Calculated properties

| compound | space group | system | theory | remark | result |
|---|---|---|---|---|---|
| Sr2ZnSbP | Cmc2_1 | - | HSE06+SOC | - | n_i(300 K) 5.9e+13 cm⁻³; n_i(600 K) 7.3e+16 cm⁻³; n_i(900 K) 1e+18 cm⁻³ |
| CaBi2Se4 | R-3m | electrons | r²SCAN+SOC | The undoped crystal's own electrons and holes change the coefficient by 10 μV/K or more up to 10¹⁸ per cm³ at 600 K and up to 10¹⁹ at 900 K, and the second set's often at heavier doping and lower temperature too. Those values hang on the gap, and on giving electrons and holes the same relaxation time. r2SCAN usually makes a gap too narrow. HSE06 gives these bands a gap of 0.58 eV | Seebeck coefficient α for a doping density of 1e+18/cm³ at 600 K -357 μV/K; Seebeck coefficient α for a doping density of 1e+19/cm³ at 600 K -219 μV/K; Seebeck coefficient α for a doping density of 1e+20/cm³ at 600 K -86 μV/K |